DFT results

Pd2CoTi2Si4 (P-3m1), +1.6% uniaxial strain along [11-20], other dimensions held
functional: r²SCAN+rVV10
N(E) within ~0.2 eV of EF: 0.592 states/eV per atom
strain energy Es: 2.951 meV/atom
uniaxial tensile stress (negative in compression): 3.704 GPa

Ga2TeSe2 (P1), +2.4% biaxial strain in the (001) plane
functional: HSEsol
calculated minimum direct energy gap: 1.859 eV

Sb4TeSe3I4 (P3m1)
functional: rVV10
average electron effective mass: 1.14 m_0

B2 LaMg
functional: HSE12+SOC
N(E) within ~0.2 eV of EF: 0.843 states/eV per atom
average Fermi velocity: 3.982 10⁵ m/s
G_VRH: 22.48 GPa
VRH Young's modulus: 55.15 GPa
C11: 47.57 GPa
C12: 26.64 GPa